Calculated properties

formula, symmetry, case, method, remark, result
InGa2AlO6, No. 146, -, PBEsol, -, Debye temperature from elastic constants 586.1 K
IrPd2NiGe2, No. 115, "(001) surface plane, 19.3 Å thick film", PBEsol, -, calculated bandgap energy 0.00 eV
Cd2Zn3S4Se, No. 160, -, PBEsol, -, shear modulus (VRH average) 24.55 GPa; Young's modulus (Voigt–Reuss–Hill average) 65.63 GPa; second-order elastic constant C11 98.97 GPa; second-order elastic constant C12 51.54 GPa
HfIr3, No. 221, "Ti-on-Hf substitution, 1 out of 8", r²SCAN, -, lattice constant a 3.933 angstrom; avg. dopant–NN distance (12 neighbors) 2.746 angstrom; relative change in mean atomic volume -0.761 %
Si2CGe, No. 160, "neutral missing C atom, 28-atom supercell", GFN1-xTB (tight binding), -, density of states within about 0.4 eV of the Fermi energy 0.269 states/eV per atom
W2Mo, Cmme, "(110) surface, 3.8 Å film", r²SCAN, -, density of states within about 0.2 eV of the Fermi energy 0.918 states/eV per atom
Sn3Si3N8, No. 174, "neutral missing N atom (next to 3 Sn), 28-atom supercell", LDA, -, calculated energy separation between the highest filled and lowest empty states 0.000 eV
Ti2Ga, No. 194, "(10-10) surface plane, 11.6 Å thick film", PBEsol, -, density of states within about 0.2 eV of the Fermi energy 1.493 states/eV per atom
In2AlAs2Sb, No. 156, "(11-20) surface plane, 6.5 Å thick film", PET-OMAD-S (machine-learned potential), -, surface energy σ 0.50 J/m^2
α-CdSO4, Pmn21, "(100) surface, 13.0 Å film", r2SCANh+D4, -, calculated smallest direct gap 5.031 eV
Pb3S2Se, No. 139, -, PBEsol, -, lattice constant a 4.221 angstrom; unit-cell parameter c 17.89 angstrom; ρ 7.966 g/cm3; average distance from each atom to its closest neighbor 2.944 angstrom; minimum interatomic distance 2.925 angstrom
Al2InF9, P-3m1, -, WC, -, shear modulus (VRH average) 51.01 GPa; Young's modulus (Voigt–Reuss–Hill average) 131.3 GPa; highest Γ-point phonon frequency of the simulation cell 722.8 1/cm; Poisson's ratio (Hill) 0.287; polycrystalline longitudinal elastic wave velocity v_l 7.089 km s⁻¹; transverse wave speed c_T in a polycrystalline solid 3.877 km s⁻¹
HfRe2, No. 194, "neutral missing Re atom (site 1 of 2), Re-rich case, periodic cell with 36 atoms", PET-OMat-S (machine-learned potential), -, defect formation energy 3.11 eV
TiPdGe, No. 189, "(10-10) surface plane, 3.8 Å thick film", vdW-DF-cx, doubtful: it includes the strain energy of another functional's geometry, surface energy σ 1.98 J/m^2
Zr3TiO8, No. 121, -, PET-OMAD-S (machine-learned potential), -, atomic volume 10.9 Å^3/atom
Ru3Ni, Pmmm, "(110) surface, 8.6 Å film", PBE, -, work function φ 5.19 eV